Simulation summary

We ran r2SCAN+rVV10 on ZB InAs and found that its −ΔE for reaction with Mg(s) is 0.82 eV per Mg atom and its weight gain in the first step of magnesium uptake is 19.2 %.
When tetragonal As2 Pd2 Pr1 (space group I4/mmm) is calculated with r2SCAN (remark: the crystal is unstable), the −ΔE for reaction with Mg(s) is 1.43 eV per Mg atom.
We ran r2SCAN on rhombohedral Hf4 N3 (space group R3m) and found that its −ΔE for reaction with Mg(s) is 0.00 eV per Mg atom and its weight gain in the first step of magnesium uptake is 0.0 %.
When NdCu2Al5 (space group Immm) is calculated with r2SCAN, the −ΔE for reaction with Mg(s) is 0.14 eV per Mg atom and the weight gain in the first step of magnesium uptake is 6.0 %.
We ran r2SCAN on Ca2Ni6P5 (space group I4/mmm) (remark: the crystal is unstable) and found that its −ΔE for reaction with Mg(s) is 1.41 eV per Mg atom.
When orthorhombic Rh1 Si2 U1 (space group Pnma) is calculated with r2SCAN, the −ΔE for reaction with Mg(s) is 0.02 eV per Mg atom and the weight gain in the first step of magnesium uptake is 6.1 %.
When hexagonal In3 Lu3 Pd2 (space group P-62m) is calculated with r2SCAN (remark: the crystal is unstable), the −ΔE for reaction with Mg(s) is 0.19 eV per Mg atom.